With PBEsol on HSE06 geometries, we obtain for Pd on Si's site next to interstitial H in diamond cubic Si [Fd-3m] (charge 0, spin 1/2, about C1 symmetry, nucleus: Si with 1 H at 1.70 Å, 3 Si at 2.32 to 2.37 Å and 1 Pd at 2.44 Å, 4.04 Å from the atom with the most spin) (remark: the isotropic part lacks core polarization) a Si-29 contact hyperfine constant of -17.3 MHz and a b(²⁹Si) (A∥ = a + 2b) of -9.52 MHz.